Simulation summary

Task: estimate the HSE06 result for P on O's site in alpha-quartz SiO2 [P3221] (charge 0, spin 1/2, about C1 symmetry).
Answer: integrated spin density summed over all O sites 0.16 electrons, integrated spin density summed over all P sites 0.79 electrons and integrated spin density summed over all Si sites 0.04 electrons